Computed values

Sb2AsS2 (space group C2/m, monoclinic) was studied in r2SCAN, where its clamped-ion permittivity ε∞ computed with the r2SCAN functional equals 14.55. ordered AlSb0.125As0.875 (space group F-43m, cubic) was studied in r2SCAN, where its clamped-ion permittivity ε∞ computed with the r2SCAN functional equals 8.53.